Computed values

Ta7Sb2Se [Pmm2]
functional: DFT (r2SCAN)
bulk modulus: 70 GPa

orthorhombic InLiSiTe₄ [P222₁]
functional: r2SCAN+rVV10
bulk modulus: 24 GPa

orthorhombic GaBe₂CuTe₄ [Pmn2₁]
functional: r2SCAN+rVV10
bulk modulus: 59 GPa

cubic Ni₂₀Mo₃B₆ [Fm3̄m]
functional: DFT (r2SCAN)
bulk modulus: 267 GPa